Simulation summary

Pb₅Mg₂Se₂Te₅ (R3m, no. 160) ((0001) biaxial strain, ε = +1.5%) was studied in HSE, where its strain normal to the (0001) plane equals -1.443 %. Within GGA-PBEsol, Cr₄ZrSe₈ (P3̄m1, no. 164) ((0001) biaxial strain, ε = +1.5%) is found to have a strain normal to the (0001) plane of -1.129 %. Within r²SCAN, Sr3Sb2O8 (R-3m) (+2% biaxial strain in the (0001) plane) is found to have a strain normal to the (0001) plane of -1.182 %. TaSn₃SSe₇ (P3m1, no. 156) ((0001) biaxial strain, ε = +1%) was studied in r2SCAN+D3(BJ), where its strain normal to the (0001) plane equals -0.703 %.